DFT results

the CoAl₂(001) surface (No. 139) (8.3 Å thick film) was studied in WC, where its electronic DOS in a window of about ±0.2 eV centered on the Fermi energy equals 1.076 states/eV per atom.
Within PBE, a zirconium substitutional on scandium (site 2 of 2) in YSc₄N₅ (No. 71) (1-in-12 replacement) is found to have an a-axis lattice constant of 3.245 Å, a lattice constant b of 4.611 Å, a c of 16.27 Å, an average distance from the dopant site to its 6 nearest neighbors of 2.269 Å and a volume change per atom of 0.146 %.
Within EAM (force field), FeCoNi (No. 44) is found to have a wavenumber of the lowest-lying optical phonon at the Brillouin zone centre (negative if imaginary) of 154.8 cm-1.
the SrCu₂O₃(100) surface (No. 65) (8.0 Å thick film) was studied in PBE (remark: doubtful: the gap is so narrow that the bands may be crossed or inverted), where its theoretical Eg^dir equals 0.056 eV.
Cd2HfSiO6 (Cm) was studied in PBEsol, where its mean Hf–neighbor distance (6 nearest neighbors) equals 2.095 Å and its mean Si–neighbor distance (6 nearest neighbors) equals 1.875 Å.
NiZnAl₄ (No. 97) was studied in optB88-vdW, where its electronic DOS in a window of about ±0.4 eV centered on the Fermi energy equals 0.370 states/eV per atom.
Within revPBE, the CoNiSi₄(101) surface (No. 123) (6.2 Å thick film) (remark: doubtful: it includes the strain energy of another functional's geometry) is found to have a surface energy γ of 1.22 J/m^2.
Within r2SCAN, Heusler ScCu2In (Fm-3m) is found to have an electronic DOS in a window of about ±0.4 eV centered on the Fermi energy of 0.332 states/eV per atom.
Within r2SCAN, the MgAl₅(010) surface (No. 12) (8.8 Å thick film) is found to have an electronic DOS in a window of about ±0.2 eV centered on the Fermi energy of 0.380 states/eV per atom.
Within CHGNet 0.3.0+D3(BJ) (machine-learned potential), the ilmenite-type LiNbO₃(0001) surface (9.4 Å thick film) is found to have a surface energy γ of 0.49 J/m^2.
The (110) surface of chalcopyrite CuInS2 (I-42d) (7.8 Å film) was studied in r2SCAN, where its ionization energy equals 5.21 eV. Measurements on CuInS2 (I-42d) find an ionisation energy of 5.05 eV.
Within PBE+D3(BJ), ordered InSe₀.₅S₀.₅ (No. 186) is found to have a formation energy per atom of -0.52 eV per atom.
The (11-20) surface of In2Bi (P-6m2) (13.6 Å film) was studied in r2SCAN, where its electronic DOS in a window of about ±0.2 eV centered on the Fermi energy equals 0.471 states/eV per atom.
An atomically thin sheet of ordered HfTe₁.₅S₁.₅ was studied in PBE, where its electronic DOS in a window of about ±0.4 eV centered on the Fermi energy equals 0.200 states/eV per atom.
A (11-20) surface slab of SrMg₂CO (film thickness ~8 Å, plane indexed on the ordered lattice, Pb replacing the outermost Sr atoms) was studied in PBEsol, where its electron affinity (EA) equals 3.40 eV.
GeSi₂N₄ (No. 6) was studied in HSE06@PBE, where its theoretical electronic band gap equals 4.99 eV.